Calculated properties

| Compound | Symmetry | System | expt. | Method | Remark | Result |
|---|---|---|---|---|---|---|
| spinel ZnGa2O4 | Fd-3m | at 1.5 GPa | ZnGa2O4 (spinel, Fd-3m) at ambient pressure: a = 8.323 Å, density 6.08 g/cm³ (X-ray density) | r2SCAN | - | a-axis length 8.327 Å; density 6.184 g/cm³; avg. NN distance rNN 1.975 Å; shortest Ga–neighbor distance in the first coordination shell 1.991 Å; distance from Ga to its farthest first-shell neighbor 1.991 Å; volumetric change -0.747 % |
| Al₄P₃N | P4̄3m | - | - | AK13 | - | direction-averaged hole mass mh (harmonic mean) 0.532 m0 |
| In3GaAs4 | Pmm2 | - | - | MS0 | - | volume per atom 27 A^3/atom |
| In2Al2P3Sb | R3m | +2% biaxial strain in the (11-20) plane | - | HISS | - | frequency of the lowest Γ-point optical mode (negative values denote imaginary frequencies) 50.37 cm⁻¹ |
| Sc3AlO | Pm-3m | - | - | PBEsol | without LO-TO splitting | highest optical phonon frequency at Γ 506 cm⁻¹ |
| γ-trigermanium tetranitride | Fd3̄m | +3% axial strain along [111] at fixed cross-section | - | r2SCAN | - | avg. NN distance rNN 1.940 Å; shortest Ge–neighbor distance in the first coordination shell 1.905 Å; distance from Ge to its farthest first-shell neighbor 2.010 Å |
| RbNaZnS2 | C2/c | - | - | optPBE-vdW | - | volume per atom 26 A^3/atom |
| NiCu₂Sn | P4/mmm | - | - | LDA | - | frequency of the lowest Γ-point optical mode (negative values denote imaginary frequencies) 126.6 cm⁻¹ |